[transition-state theory on ωB97M-V//r²SCAN+rVV10] a-SiO2 (4.1 OH/nm²), H2O adsorbed on a full inhibitor layer of bis(dimethylamino)dimethylsilane (bound by SiMe2(NMe2)2 + H* → SiC4H12N* + C2H7N; 2.1 per nm²), slab cell with a surface area of 1.45 nm² (remark: r2SCAN+rVV10 missed its lab check on layers' densities and losses; one patch of a glass that a learned potential made; the slab has a lower form): activation energy for molecular desorption from the Arrhenius equation at 250 °C = 0.50 eV, log10 of the molecular desorption rate constant in s⁻¹ at 150 °C = 11.1, log10 of the molecular desorption rate constant in s⁻¹ at 250 °C = 12.3, log10 of the molecular desorption rate constant in s⁻¹ at 350 °C = 13.0